Q: What does ωB97M-V/SMD//B3LYP-D4 give for the first intermediate in the aqueous oxidation of the Si-Ge bond of SiH(OH)2-GeH3 (a cluster model of SiGe) by H2O2 with HF (3 further explicit waters, etchant at 1 mol/L, its parts already together, multistep oxidation; at this point: adduct)?
A: The Si–Ge(leaving group) Wiberg bond index is 0.88, the central Si atomic charge (IAO) is 1.25 e and the IAO charge on the leaving Ge is 0.12 e.